| crystal | symmetry | case | method | calculated bandgap energy [eV] |
|---|---|---|---|---|
| Ti5Pb intermetallic | Cmmm | - | HSE06 | 0.00 |
| ordered HgBeSe0.5Te1.5 | P3m1 | +0.8% equibiaxial strain in (10-10) | HSE06 | 0.36 |